Calculated properties

Within harmonic transition-state theory on r²SCAN+rVV10//rev-vdW-DF2, CH3C(O)2CHC(CH3)O* → CH3C(O)2CHC(CH2)O* + H* on Ru(10-15) (remark: the same calculation in rev-vdW-DF2 missed its lab check on barriers) is found to have a log10 of the forward rate coefficient in s⁻¹ at 200 °C of 11.8, a log10 of the forward rate coefficient in s⁻¹ at 300 °C of 11.9, a log10 of the forward rate coefficient in s⁻¹ at 400 °C of 12.0 and a log10(k_rev/s⁻¹) at 300 °C, per site at unit coverages of 4.6.
Within a collision-limit estimate on r²SCAN-D4//PBE0-D3(BJ), the gas-phase reaction Ni(C5Me5)2 → Ni(C5Me5) + C5Me5 (remark: not checked against measurements; a ground state's spin is unsure) is found to have a log10 k∞ (s⁻¹), upper bound, 200 °C of -18.8, a log10 k∞ (s⁻¹), upper bound, 300 °C of -11.7 and a log10 k∞ (s⁻¹), upper bound, 400 °C of -6.7.
P on Se's site in free-standing monolayer 1T-SnSe2 was studied in HSE06 hybrid DFT (remark: such sites, shapes and spins missed their lab check), where its net magnetic moment from spin at q = +2 equals 1 Bohr magnetons, its P–Se bond length to the nearest neighbor (q = +2) equals 2.26 Å, its Bader net charge on phosphorus in charge state +2 equals -0.11 e, its net magnetic moment from spin at q = +1 equals 0.0 Bohr magnetons, its P–Se bond length to the nearest neighbor (q = +1) equals 2.25 Å and its Bader net charge on phosphorus in charge state +1 equals -0.23 e.
Within PBE0-D3(BJ)//ωB97X-D3(BJ), the gas-phase dissociative ionization e⁻ + BCl3(NCMe) → BCl3 + MeCN⁺ + 2 e⁻ (NCMe: acetonitrile) (remark: not checked against measurements) is found to have a thermochemical threshold at 0 K of 12.19 eV.
anatase TiO2(001) with 4.7 terminal OH nm⁻², after Cl substitution of 1.6 OH nm⁻² (1.28 nm² slab cell) was studied in r²SCAN+rVV10, where its mean QTAIM (Bader) atomic charge of added Cl bonded to 1 Ti equals -0.60 e and its ⟨d(Cl–Ti)⟩ for added Cl bonded to 1 Ti equals 2.290 Å.
A Ti interstitial (Ti_{i}) in c-Si (charge +1, spin 3/2, about Td symmetry, nucleus: Si with 4 Si at 2.36 Å, 6.1 Å from the atom with the most spin, mean of 24 alike) was studied in HSE06 hybrid DFT, where its Voronoi spin population of the atom equals 0.006 electrons, its l = 0 projected spin population in the atom's PAW sphere equals 0.001 electrons and its site-projected net spin of p character (PAW sphere) equals 0.001 electrons.
the gas-phase reaction SiH2(NMe2)2 + HF → SiH2F(NMe2) + HNMe2 was studied in ωB97M-V//PBE0-D3(BJ) (remark: not checked against measurements; the barrier from the reactants' complex may be much higher), where its ΔH‡ (298 K), one step, relative to separated reactants equals 0.6 kJ mol⁻¹, its ΔG^‡ at 298 K, 1 bar for one step, referenced to isolated reactants equals 47 kJ mol⁻¹, its ΔG^‡ at 500 K, 1 bar for one step, referenced to isolated reactants equals 79 kJ mol⁻¹ and its ΔG^‡ at 700 K, 1 bar for one step, referenced to isolated reactants equals 111 kJ mol⁻¹.
Within rev-vdW-DF2, the reaction Mo(PF)F2* → MoF2* + PF* on Mo(110) is found to have a dTS(Mo-P), breaking bond of 2.86 Å, a magnitude of the TS imaginary frequency with the slab atoms held fixed of 49 cm^-1, a q_Bader(ads) at the TS of -1.05 e and a ZPE correction to Ea,fwd of -0.01 eV.